Task: estimate the HSE06 result for a substitutional gold impurity at the indium site in ZB InP (charge q = 0, 2S = 2) (remark: from a small supercell, whose images affect the defect strongly).
Answer: distance between Au and its nearest P neighbour 2.46 Å, bond-stretching force constant k between Au and its nearest P neighbor 3.7 eV/Å², interatomic distance r between Au and its 2nd–4th closest P atoms 2.46 Å and radial force constant kr between Au and each of the 2nd to 4th closest neighbouring P atoms 3.1 eV/Å²